[hybrid DFT (HSE06)] ZrPtGe (Pnma, no. 62), (010) slab, slab thickness = 4.0 Å (remark: doubtful: it includes the strain energy of another functional's geometry): surface energy per unit area = 1.9 J/m²
[DFT (LDA)] MgSc₃Ni₂ (P4/mmm, no. 123), (110) slab, slab thickness = 8.9 Å (remark: doubtful: it includes the strain energy of another functional's geometry): surface energy per unit area = 1.3 J/m²
[DFT (r2SCAN)] CoPt (P-3m1, no. 164), (10-10) slab, slab thickness = 6.9 Å (remark: doubtful: it includes the strain energy of another functional's geometry): surface energy per unit area = 1.8 J/m²
[hybrid DFT (HSE06)] Co₂PdNi₂ (I4/mmm, no. 139), (110) slab, slab thickness = 5.4 Å (remark: doubtful: it includes the strain energy of another functional's geometry): surface energy per unit area = 1.4 J/m²
[PET-OMat-S (machine-learned potential)] WTi₃C₄ (I4/mmm, no. 139), (100) slab, slab thickness = 4.3 Å: surface energy per unit area = 1.6 J/m²
[vdW-DF-C09] CoNi4Si10 (I4/m), (100) surface, 8.5 Å film (remark: doubtful: it includes the strain energy of another functional's geometry): surface energy per unit area = 2.1 J/m²
[hybrid DFT (HSE06)] Sr₃NBi (P6₃/mmc, no. 194), (11-20) slab, slab thickness = 14.5 Å (remark: doubtful: it includes the strain energy of another functional's geometry): surface energy per unit area = 0.7 J/m²
[DFT-PBEsol] MnHgSe₂ (R-3m, no. 166), (11-20) slab, slab thickness = 8.4 Å: surface energy per unit area = 0.5 J/m²
[DFT (r2SCAN)] Co₂PtCu₂ (Immm, no. 71), (110) slab, slab thickness = 6.3 Å: surface energy per unit area = 1.6 J/m²
[DFT-PBEsol] Pd5Se4 (P21/c), (100) surface, 12.9 Å film: surface energy per unit area = 1.0 J/m²
[DFT (r2SCAN)] Zr2TiNb2N5 (I4mm), (110) surface, 8.8 Å film: surface energy per unit area = 1.3 J/m²
[DFT-PBEsol] Pb₃S₂Te (C2/c, no. 15), (010) slab, slab thickness = 13.0 Å: surface energy per unit area = 0.3 J/m²
[DFT (r2SCAN)] Fr₂WOCl₅ (I4mm, no. 107), (100) slab, slab thickness = 14.3 Å: surface energy per unit area = 0.1 J/m²
[DFT (LDA)] Cs₄CaF₅ (I4/m, no. 87), (001) slab, slab thickness = 9.0 Å (remark: doubtful: it includes the strain energy of another functional's geometry): surface energy per unit area = 0.4 J/m²
[DFT-PBEsol] Sr₅Mg (R32, no. 155), (10-10) slab, slab thickness = 6.0 Å: surface energy per unit area = 0.4 J/m²
[DFT (r2SCAN)] Y₆CSe₅ (C2/m, no. 12), (010) slab, slab thickness = 5.9 Å: surface energy per unit area = 0.9 J/m²